At the HSE06 + spin-orbit coupling level, p-type carriers in AgAsIn2Te2 in I-4m2 shows a Seebeck coefficient S at room temperature and doping concentration 1e+18 cm⁻³ of 353 μV/K, a Seebeck coefficient S at room temperature and doping concentration 1e+19 cm⁻³ of 198 μV/K, a Seebeck coefficient S at room temperature and doping concentration 1e+20 cm⁻³ of 100 μV/K and a Seebeck coefficient S at room temperature and doping concentration 1e+21 cm⁻³ of 40 μV/K. At the r2SCAN level, LaNiBN in P4/nmm shows a one-dimensional rms displacement of La atoms at 0 K of 0.032 Å, a one-dimensional rms displacement of Ni atoms at 0 K of 0.041 Å, a one-dimensional rms displacement of B atoms at 0 K of 0.062 Å and a one-dimensional rms displacement of N atoms at 0 K of 0.058 Å. At the r2SCAN level, Ca2HfO6Zr in P2_1/c shows a mean Ca on-site force constant of 120 N/m, a mean Hf on-site force constant of 373 N/m, a mean Zr on-site force constant of 361 N/m and a mean O on-site force constant of 182 N/m. At the r2SCAN+rVV10 level, Ga3AsSe3 in Cm (at 300 K) shows a 50% thermal conductivity accumulation frequency of 48 cm-1 and a 90% thermal conductivity accumulation frequency of 94 cm-1. According to r2SCAN+U, orthorhombic O5SV has an upper limit of the phonon spectrum of 1246 cm-1, a highest longitudinal-optic mode frequency at the Brillouin zone centre of 1246 cm-1, an average phonon frequency ⟨ω⟩ of 512 cm-1, a first-moment Debye temperature of 982 K, a largest gap in the vibrational density of states (VDOS) of 194 cm-1 and a ZPE of 95.2 meV atom⁻¹. At the r2SCAN level, FeGa2Se4 in P-42m (remark: without LO-TO splitting) shows a maximum zone-center phonon frequency (no LO-TO splitting) of 270 cm-1. At the r2SCAN level, Nd2OSeF2 in P63/m shows a strongest infrared line wavenumber of 425 cm-1, an intensity of the strongest IR band of 704 km/mol, a ΣI_IR of 3074 km/mol and a frequency of the highest polar LO mode of 511 cm-1. According to r2SCAN, Zn3BeO4 in Pmn21 has a dimensionless Fröhlich hole–LO-phonon coupling strength of 2.7 and an electron polaron coupling constant α of 1.0. According to HSE06 + spin-orbit coupling, p-type carriers in Ag2CrO4 in Fd-3m has a Seebeck coefficient S at T = 600 K and doping concentration 1e+18 cm⁻³ of 730 μV/K, a Seebeck coefficient S at T = 600 K and doping concentration 1e+19 cm⁻³ of 533 μV/K, a Seebeck coefficient S at T = 600 K and doping concentration 1e+20 cm⁻³ of 340 μV/K and a Seebeck coefficient S at T = 600 K and doping concentration 1e+21 cm⁻³ of 173 μV/K. At the r2SCAN level, KSbClF3 in Pbca shows a frequency of the highest polar LO mode of 575 cm-1. At the r2SCAN+U level, KLiMnO2 in C2/m shows a net spin moment of 0.0 μ_B/atom. According to r2SCAN, Bi2ClNdO4 in P4/mmm has a u_rms,∥c(Cl, 298 K) of 0.141 Å and a Cl RMS displacement ⊥ c at 298 K of 0.143 Å.